{"compound": "trigonal Ga6N4PAs", "space_group": "P3m1", "method": "r2SCAN", "softest optical mode frequency at q = 0 (negative if unstable) [cm^-1]": 50.34}
{"compound": "Z-phase TaCrN", "space_group": "P4/nmm", "system": "(001)-plane biaxial strain: -0.75%", "method": "r2SCAN", "softest optical mode frequency at q = 0 (negative if unstable) [cm^-1]": 112.4}
{"compound": "monoclinic CdSiGeO5", "space_group": "C2/c", "method": "HSE06", "softest optical mode frequency at q = 0 (negative if unstable) [cm^-1]": 38.43}
{"compound": "rhombohedral Na2AuF", "space_group": "R-3m", "method": "PBEsol", "softest optical mode frequency at q = 0 (negative if unstable) [cm^-1]": 61.81}
{"compound": "tetragonal Y3Ni2Cu", "space_group": "P4/mmm", "method": "PET-OMat-S (machine-learned potential)", "softest optical mode frequency at q = 0 (negative if unstable) [cm^-1]": 60.17}
{"compound": "orthorhombic TaRh", "space_group": "Pmma", "method": "HSE06", "softest optical mode frequency at q = 0 (negative if unstable) [cm^-1]": 30.80}
{"compound": "rhombohedral MoZn3Ga3", "space_group": "R-3m", "method": "PBEsol", "softest optical mode frequency at q = 0 (negative if unstable) [cm^-1]": 54.82, "phonon-limited in-plane resistivity ρ_ab at 300 K [μΩ-cm]": 34.88, "phonon-limited resistivity along the c axis at 300 K [μΩ-cm]": 51.52, "total EPC strength λ": 0.798, "electron MFP at 300 K [nm]": 3.251}
{"compound": "Ga4Al2N5Sb", "space_group": "P3m1", "method": "PET-OMat-S (machine-learned potential)", "softest optical mode frequency at q = 0 (negative if unstable) [cm^-1]": -50.32}
{"compound": "rhombohedral InGaAl3N5", "space_group": "R3m", "method": "PBEsol", "softest optical mode frequency at q = 0 (negative if unstable) [cm^-1]": 74.94}
{"compound": "trigonal TiSi5C6", "space_group": "P3m1", "method": "PBEsol", "softest optical mode frequency at q = 0 (negative if unstable) [cm^-1]": 77.39}
{"compound": "rhombohedral Ge3Si5", "space_group": "R3m", "system": "+1.6% [0001] uniaxial strain, lateral dimensions fixed", "method": "GFN1-xTB (tight binding)", "softest optical mode frequency at q = 0 (negative if unstable) [cm^-1]": 53.04}
{"compound": "trigonal CdZn2S2Te", "space_group": "P3m1", "method": "PET-OMat-S (machine-learned potential)", "softest optical mode frequency at q = 0 (negative if unstable) [cm^-1]": 41.29, "direction-averaged lattice contribution to the thermal conductivity at 300 K [W m-1 K-1]": 6.403, "κ_L perpendicular to c at 300 K [W m-1 K-1]": 6.419, "lattice thermal conductivity κ_L along c at 300 K [W m-1 K-1]": 6.370, "κ_l,avg (300 K, no isotope scattering) [W m-1 K-1]": 6.581}